Computed values

## monolayer PdSe2 on ZrC(100)
r²SCAN+rVV10 results
remark: the sheet didn't stay whole
unrelaxed work of separation W_sep: 1.10 J/m^2
interfacial separation d_int: 2.62 angstrom
work function Φ of the contact: 4.00 eV
shift of the vacuum level caused by the 2D overlayer: 0.969 eV

## 1L-GaS supported on NbS₂
r²SCAN+rVV10 results
unrelaxed work of separation W_sep: 0.255 J/m^2
interfacial separation d_int: 3.33 angstrom
work function Φ of the contact: 6.26 eV
shift of the vacuum level caused by the 2D overlayer: -0.317 eV